Calculations on substitutional vanadium on the Si site in β-trisilicon tetranitride (P6₃/m) (charge state 0, total spin 1/2, point group approx. Cs) with r2SCAN on HSE06 geometries yield a net spin magnetization summed over all N sites of -0.01 electrons, a net spin magnetization summed over all Si sites of 0.04 electrons and a net spin magnetization summed over all V sites of 0.96 electrons.

With PBEsol on HSE06 geometries, we obtain for a N-on-O antisite neighboring a N-on-O antisite (N_O–N_O) in sinoite (disilicon dinitride oxide) (charge state +1, total spin 1/2, point group approx. Cs) a net spin magnetization summed over all N sites of 0.94 electrons, a net spin magnetization summed over all O sites of 0.02 electrons and a net spin magnetization summed over all Si sites of 0.04 electrons.